Simulation summary

Task: estimate the DFT-r2SCAN result for tetragonal Ti2GeH [I4/mcm, no. 140].
Answer: average net Bader charge per Ti atom 1.21 e, average net Bader charge per Ge atom -1.60 e and average net Bader charge per H atom -0.82 e

Q: What does DFT-r2SCAN give for orthorhombic TiPb3O6 [Cmc21, no. 36]?
A: The density-of-states mass of conduction electrons is 0.76 m₀, the NC (300 K) is 1.7e+19 per cm³, the energy separation to the next conduction band is 0.84 eV, the effective hole mass is 1.7 m₀, the valence band DOS mass is 4.4 m₀ and the NV (300 K) is 2.3e+20 per cm³.